| compound | symmetry | method | remark | result |
|---|---|---|---|---|
| manganese(II) selenide | P6₃/mmc, no. 194 | PET-OMat-S (machine-learned potential) | not the ground state | shear modulus (Hill average) 27.77 GPa; Young's modulus (Hill average) 61.94 GPa; elastic constant C11 68.99 GPa; elastic constant C12 15.97 GPa; elastic constant C13 1.33 GPa; elastic constant C33 67.47 GPa |
| Pb₃CdS₄ | Pmn2₁, no. 31 | PET-MAD-S 1.6 (machine-learned potential) | - | shear modulus (Hill average) 23.02 GPa; Young's modulus (Hill average) 58.98 GPa; Poisson's ratio (Hill average) 0.281; longitudinal speed of sound in a polycrystal 3.280 km/s; transverse speed of sound in a polycrystal 1.810 km/s; elastic Debye temperature 204.1 K |